{"formula": "trigonal Cd2ZnSe3", "sg": "P3m1, #156", "case": "substitutional gallium on the cadmium site (site 2 of 2), substituted fraction x = 1/8", "xc": "hybrid DFT (HSE06)", "substitution energy [eV]": 1.18}
{"formula": "monoclinic Pd6Au5Ag", "sg": "P2/m, #10", "case": "(001) slab, 20.6 Å thick film", "xc": "HSE12s", "density of states within about 0.2 eV of the Fermi level [states/eV per atom]": 0.351}
{"formula": "rhombohedral NaLuSe2", "sg": "R-3m, #166", "xc": "hybrid DFT (HSE06)", "formation energy [eV/atom]": -1.88}
{"formula": "cubic ScHfPtPd", "sg": "F-43m, #216", "case": "neutral platinum-on-hafnium antisite, 32-atom supercell, referenced to the pure elements", "xc": "optB86b-vdW", "remark": "doubtful: it includes the strain energy of another functional's geometry", "formation energy [eV]": -0.84}
{"formula": "tetragonal SrRuZnP", "sg": "P4/nmm, #129", "case": "(101) slab, 11.1 Å thick film", "xc": "hybrid DFT (HSE06)", "density of states within about 0.2 eV of the Fermi level [states/eV per atom]": 0.331}
{"formula": "tetragonal Ru2Rh2NiAl5", "sg": "P4mm, #99", "case": "(110) slab, 4.2 Å thick film", "xc": "GAM", "density of states within about 0.2 eV of the Fermi level [states/eV per atom]": 0.818}
{"formula": "Au4Cu5Zn", "sg": "C2/m", "xc": "DFT (r2SCAN)", "formation energy [eV/atom]": -0.08}
{"formula": "tetragonal Ru7CuAl6", "sg": "P4/mmm, #123", "xc": "BEEF-vdW", "remark": "doubtful: it includes the strain energy of another functional's geometry", "formation energy [eV/atom]": -0.49}
{"formula": "monoclinic Cd4ZnHgS3Te3", "sg": "Cm, #8", "xc": "hybrid DFT (HSE06)", "density [g/cm³]": 5.684, "mean distance to the nearest neighbour [Å]": 2.573, "lattice constant a [Å]": 22.81, "lattice constant b [Å]": 4.327, "lattice constant c [Å]": 7.073, "β of the conventional cell [°]": 90.55}
{"formula": "Pd6Cu2B", "sg": "Fm-3m", "case": "Ag substituting for Pd, 1 in 24", "xc": "vdW-DF3-opt1", "remark": "doubtful: it includes the strain energy of another functional's geometry", "substitution energy [eV]": 0.41}
{"formula": "YRh2Zn4", "sg": "P42/mnm", "case": "(100) surface, 7.4 Å film", "xc": "hybrid DFT (HSE06)", "work function [eV]": 3.85}
{"formula": "MgZn3Sn2O8", "sg": "C2/m", "case": "neutral O vacancy (next to 1 Mg, 2 Sn and 1 Zn), 28-atom cell", "xc": "DFT (r2SCAN)", "mean outward shift of the defect site's first shell of neighbours [Å]": 0.036, "largest shift of a host atom [Å]": 0.225}
{"formula": "tetragonal MoRu2Ni", "sg": "P4/mmm, #123", "case": "neutral molybdenum-on-nickel antisite, 32-atom supercell, referenced to the pure elements", "xc": "hybrid DFT (HSE06)", "remark": "doubtful: it includes the strain energy of another functional's geometry", "formation energy [eV]": 0.69}
{"formula": "orthorhombic Co2Pt2Cu", "sg": "Imm2, #44", "case": "(110) slab, 4.3 Å thick film", "xc": "hybrid DFT (HSE06)", "remark": "doubtful: the run may have ended in a false, metastable or unconverged electronic or spin state", "density of states within about 0.2 eV of the Fermi level [states/eV per atom]": 0.346, "spin polarisation near the Fermi level [%]": -7.60, "largest spin moment on one atom [μB]": 2.284}
{"formula": "trigonal Ti3TaAl2C2", "sg": "P3m1, #156", "case": "(11-20) slab, 6.1 Å thick film", "xc": "DFT (r2SCAN)", "work function [eV]": 3.34}
{"formula": "Ta2Si", "sg": "I4/mcm", "xc": "DFT (r2SCAN)", "lattice constant a [Å]": 6.169, "lattice constant c [Å]": 5.048, "experimental value": "a = 6.1 Å (tetragonal)"}